Compound; System; Functional; Remark; Result
amorphous InGaZnO_x (In/Ga/Zn molar ratio 4/2/3); "nearest metal to an H on metal at an O vacancy holding one H (charge -1; with two electrons trapped on metals)"; HSE06 on r2SCAN geometries; "such values missed their lab check; a learned potential made the glass; some sites may ionize in a larger cell; some sites include a lasting rearrangement of the glass; most sites are probably less stable than at charge +1"; "mean abs(C_Q) of ⁷¹Ga for 8 sites with Ga as that atom 23.0 MHz; minimum absolute ⁷¹Ga quadrupolar coupling constant C_Q among 8 sites where that atom is Ga 15.9 MHz; greatest absolute value of e²qQ/h (C_Q) for ⁷¹Ga among 8 such sites occupied by gallium 31.1 MHz; site-to-site variation (1σ) in the magnitude of the ⁷¹Ga nuclear quadrupole coupling constant C_Q among 8 gallium sites 5.7 MHz"
amorphous Ga-Zn oxide (Ga:Zn = 2:1); nearest metal to an H on metal at interstitial H (charge -1); LAK on r2SCAN geometries; "such values missed their lab check; a learned potential made the glass; some sites include a lasting rearrangement of the glass; most sites probably have a lower form"; "greatest absolute value of e²qQ/h (C_Q) for ⁷¹Ga among 24 such sites occupied by gallium 36.3 MHz; site-to-site variation (1σ) in the magnitude of the ⁷¹Ga nuclear quadrupole coupling constant C_Q among 24 gallium sites 8.4 MHz; average magnitude of ⁷¹Ga C_Q in GaO_3H_1 environments (15 sites) 20.7 MHz; average magnitude of ⁷¹Ga C_Q in GaO_4H_1 environments (8 sites) 22.4 MHz"
amorphous In-Ga-Zn oxide (In:Ga:Zn = 1:3:6); "metal with a share of the trapped electrons at an O vacancy holding one H (charge -1; with two electrons trapped on metals)"; HSE06 on r2SCAN geometries; "such values missed their lab check; a learned potential made the glass; some sites may ionize in a larger cell; some sites aren't minima in HSE06; some sites include a lasting rearrangement of the glass; most sites are probably less stable than at charge +1"; "mean abs(C_Q) of ⁷¹Ga for 23 sites with Ga as that atom 20.8 MHz; minimum absolute ⁷¹Ga quadrupolar coupling constant C_Q among 23 sites where that atom is Ga 8.3 MHz; greatest absolute value of e²qQ/h (C_Q) for ⁷¹Ga among 23 such sites occupied by gallium 31.2 MHz; site-to-site variation (1σ) in the magnitude of the ⁷¹Ga nuclear quadrupole coupling constant C_Q among 23 gallium sites 6.0 MHz"